Simulation summary

## α-cristobalite SiO2(101) at a coverage of 4.9 Cl nm⁻², aniline adsorbed, lateral cell area: 1.63 nm²
transition-state theory on ωB97M-V//r²SCAN+rVV10 results
remark: not checked against measurements
log10 of the molecular desorption rate constant in s⁻¹ at 150 °C: 12.0
log10 of the molecular desorption rate constant in s⁻¹ at 250 °C: 12.8